Calculated properties

crystal & space group & functional & theoretical VBM–CBM gap [eV] \\
\hline
LiCuAl$_{2}$S$_{4}$ & P2$_{1}$ & DD-RSH-CAM with spin-orbit coupling & 4.92 \\